First-principles data

low-density a-InGaZnO4 (ρ = 4.75 g/cm³), In atom (neighbours O at 2.09, 2.09, 2.14, 2.16 and 2.52 Å; nearest metal Ga at 3.12 Å; 2.36 Å from the defect) at an O vacancy holding one H (charge 0; as H on metal; the missing O was bonded to 2 In and 1 Ga; nearest metals Ga at 1.8 Å, In at 2.2 Å, In at 2.4 Å, Ga at 3.3 Å and Zn at 3.3 Å) / r2SCAN (remark: not checked against measurements; a learned potential made the glass; it may ionize in a larger cell; this method's Ga and In couplings were 30 to 70% too small in two measured radicals; the isotropic part lacks core polarization; this form is never the stable one in HSE06) / isotropic ¹¹⁵In hyperfine coupling 842 MHz / principal ¹¹⁵In hyperfine value (smallest in size) 830 MHz / principal ¹¹⁵In hyperfine value (middle in size) 832 MHz / principal ¹¹⁵In hyperfine value (largest in size) 865 MHz